With r2SCAN meta-GGA, we obtain for cobalt dissolved at low concentration in NTiZr2 (Immm, orthorhombic) a dissolution energy of cobalt of 1.63 eV, a heat of solution of cobalt at its solubility limit of 2.30 eV and a misfit volume of Co of -5.9 Å³.